orthorhombic Na$_5$MnO$_4$ (sodium manganese oxide) (Pmn2$_1$) was studied in r2SCAN, where its magnetic moment equals 0.0 μB per atom.
Within r2SCAN, cubic MnNiCuSi (manganese nickel copper silicide) (F$\bar{4}$3m) is found to have a magnetic moment of 1.0 μB per atom.
tetragonal K$_2$NaLaSb$_2$ (potassium sodium lanthanum antimonide) (P$\bar{4}$m2) was studied in r2SCAN, where its magnetic moment equals 0.0 μB per atom.
hexagonal CsKSe (cesium potassium selenide) (P6$_3$/mmc) was studied in r2SCAN+rVV10, where its magnetic moment equals 0.0 μB per atom.
triclinic Br$_3$Cl$_{12}$Ru$_2$ (P$\bar{1}$) was studied in r2SCAN+rVV10 (remark: the magnetic order is undecided), where its magnetic moment equals 0.3 μB per atom.
SrB2S4 (R-3) was studied in r2SCAN, where its magnetic moment equals 0.0 μB per atom.
hexagonal ordered Ta$_{0.5}$Nb$_{0.5}$S (P$\bar{6}$m2) was studied in r2SCAN, where its magnetic moment equals 0.0 μB per atom.
Within r2SCAN, monoclinic C$_2$O$_5$Rb$_2$ (P2$_1$) is found to have a magnetic moment of 0.0 μB per atom.
YAgTe2 (P-3m1) was studied in r2SCAN+rVV10, where its magnetic moment equals 0.0 μB per atom.
Within r2SCAN, trigonal ordered Zr$_{0.25}$Ti$_{0.75}$Sb (P$\bar{3}$m1) is found to have a magnetic moment of 0.0 μB per atom.
monoclinic ordered AsSe$_{0.5}$S$_{0.5}$ (Pc) was studied in rev-vdW-DF2, where its magnetic moment equals 0.0 μB per atom.
Within r2SCAN, orthorhombic Tl$_4$WO$_5$ (thallium tungsten oxide) (Aea2) is found to have a magnetic moment of 0.0 μB per atom.
Within r2SCAN, tetragonal Mo$_2$RuB$_2$ (molybdenum ruthenium boride) (P4/mbm) is found to have a magnetic moment of 0.3 μB per atom.
tetragonal Tl$_2$Au$_2$ThTe$_4$ (thallium gold thorium telluride) (I$\bar{4}$2d) was studied in r2SCAN+rVV10, where its magnetic moment equals 0.0 μB per atom.
Cu6ZrWS8 (F-43m) was studied in r2SCAN, where its magnetic moment equals 0.0 μB per atom.
LaOSe (Cmce) was studied in r2SCAN+rVV10, where its magnetic moment equals 0.0 μB per atom.